| formula | system | method | remark | E_B(Hf 4f7/2) (adsorbate-free surface E_vac = 0, calibrated to one experimental line) [eV] |
|---|---|---|---|---|
| amorphous HfO₂ bearing 6.7 OH groups per square nanometer | surface Hf atom (bonded to 6 O, and to N of the adsorbate; 3.2 Å below the adsorbate-free surface's top heavy atom) beside intact adsorbed SiH2(NMe2)2, coverage 0.84 per nm² | HSE06 ΔSCF on r2SCAN+rVV10 geometries | its lab check passed, but had no case like this; one small patch, and a learned potential made the glass; its calibration, in a metal, may not carry over; less sure for a transition metal in a compound | 20.82 |